Crystal & Functional & Remark & Static dielectric constant ε$_0$ \\
\hline
amorphous ZrO$_2$-HfO$_2$-SrO (31 mol% HfO$_2$ and 12 mol% SrO, balance ZrO$_2$) & DFT (r2SCAN) & a learned potential made the glass & 20.077 \\
amorphous Se$_{30}$Ge$_{29}$Te$_{24}$Sb$_{17}$ & DFT (r2SCAN) & a learned potential made the glass & 29.202 \\
amorphous Al$_{0.63}$Y$_{0.37}$O$_{1.5}$ & DFT (r2SCAN) & a learned potential made the glass & 13.477 \\
amorphous Al$_{0.67}$Si$_{0.24}$Zr$_{0.09}$O$_x$N$_y$ (N/(N+O) = 0.35) & DFT (r2SCAN) & a learned potential made the glass & 9.338 \\